LiBF4 (Cmcm) by r2SCAN, of the electrons alone, at long wavelengths => refractive index (RI) 1.348, double refraction 0.005
As2 Be1 Si1 (P-4m2) by DD-r2SCANH with spin-orbit coupling => DD-r2SCANH minimum direct gap minus fundamental gap 0.27 eV
Ag2 Te6 Tl3 (I4/mmm), wavelength: 633, thickness: 10 by PBEsol, for the best-conducting or the mean polarisation (remark: above a zero of ε1 at 2.30 eV that is too damped to count) => energy of the first plasmon for the polarisation of highest conductivity or averaged over polarisations 12.22 eV
anti-Ruddlesden-Popper Ba4Sb2O (I4/mmm) by r2SCAN+rVV10 => magnetization M 0.00 μB/atom
K1 S2 Sb1 (C2/c) by r2SCAN+rVV10 => magnetization M 0.00 μB/atom
Ba1 F1 In1 Te1 (P4/nmm) by r2SCAN+rVV10 => heat of formation -2.11 eV/atom
Ba1 O4 Pt2 (P-1) by r²SCAN => max. atomic moment 0.22 μ_B, magnetic polarization J 0.00 T, magnitude of the spin polarization at the Fermi level 0.0 %, energetic preference for ferromagnetism over the lowest-lying alternative ordering -5.8 meV per magnetic atom
Cu1 Sc1 Se3 Sr1 (Cmcm) by HSE => magnetization M 0.00 μB/atom